Calculated properties

[r2SCAN ΔSCF on r2SCAN+rVV10 geometries] α-cristobalite SiO2 (101) with silanol number αOH = 4.9 nm⁻² (single silanols), O atom (in F4HO2W; bonded to O and W) of the adsorbed product of the step O-WF5* + H2O2 → O-WF4(OOH)* + HF (earlier: WF6 binds at O-H and loses F as HF), adsorbate coverage of 0.61 per nm² (remark: not checked against measurements; the product may have lower forms): initial-state part of the O 1s shift (relative to O bonded to H and O in gaseous H2O2) = 1.38 eV